formula	symmetry	system	method	remark	result
hexagonal GaN	-	tungsten-for-gallium substitution (W_Ga), charge +2, spin 1/2, about Cs symmetry, nucleus: Ga with 4 N at 1.93 to 2.03 Å, 3.28 Å from the atom with the most spin	PBEsol on HSE06 geometries	the isotropic part lacks core polarization	⁶⁹Ga isotropic hyperfine coupling 136 MHz; anisotropic part (A∥ − a_iso)/2 of the ⁶⁹Ga hyperfine interaction 7.61 MHz
(Sr, Zr) co-doped layered hexagonal AlN with 4.17% Sr and 4.17% Zr on the cation sites, layers held flat	-	zero pressure, one Al44Sr2Zr2N48 SQS	r2SCAN+rVV10	-	volume per cation site 20.59 Å^3; unit-cell c/a ratio 1.269
Si(100)-(2×1), with one H on each dimer atom	-	reaction Si-H* + Ta(OEt)5 → Si-Ta(OEt)4* + EtOH (ligand exchange on a hydrogen-ended surface), 1.18 nm² cell	r2SCAN+rVV10	crowded by its periodic images	saddle-point distance R(H···O) of the bond formed in the reaction 1.21 Å; saddle-point distance R(Ta···Si) of the bond formed in the reaction 3.47 Å; TS bond length of the scissile Si-H bond 1.88 Å; TS bond length of the scissile Ta-O bond 2.12 Å; lower limit on νi of the TS imaginary mode 929 cm^-1
rutile O2Ti	P4_2/mnm, #136	ruthenium-for-titanium substitution (Ru_Ti), total magnetization (μB): 1 for q = +3, 2 for q = +2	HISS	depends on the cell's size; such values missed their lab check	vertical photoluminescence energy for electron capture at charge +3 2.78 eV
ferroelectric orthorhombic HfO2	-	strontium-for-hafnium substitution (Sr_Hf), charge -1, spin 1/2, about C1 symmetry, nucleus: Hf with 7 O at 2.01 to 2.32 Å, 2.08 Å from the atom with the most spin	HSE	this charge is never the stable one; the electron may be partly the host's own; the isotropic part lacks core polarization	smallest-magnitude principal value of the ¹⁷⁷Hf hyperfine tensor -23.2 MHz; hafnium-177 hyperfine interaction tensor eigenvalue with the middle absolute value -23.8 MHz; principal component of A(¹⁷⁷Hf) with the largest absolute value -26.4 MHz
CNb	Fm-3m, #225	vacancy-assisted titanium migration, substituting for Nb, as a complex with a vacant Nb site	PBEsol on r2SCAN geometries	not checked against measurements; the ideal crystal is unstable in this method	vacancy–solute binding energy, positive for attraction -0.06 eV
gas-phase dissociative ionization e⁻ + YEt2(OH) → YEt(OH) + C2H5⁺ + 2 e⁻	-	-	ωB97M-V//ωB97X-D3(BJ)	not checked against measurements	minimum energy thermochemically required for the reaction at 0 K 10.76 eV
Y on Ti's site in amorphous Ti35Al15N50	-	mean over sites	r²SCAN	not checked against measurements; a learned potential made the glass; other atoms move most in some hops; some hops end in hardly any well; only 1 site gave a value; sites were chosen for an easy hop of the host's atom	Q − Q_self for the vacancy hop, with Ti as the self-diffusing atom (barrier difference less binding) -1.28 eV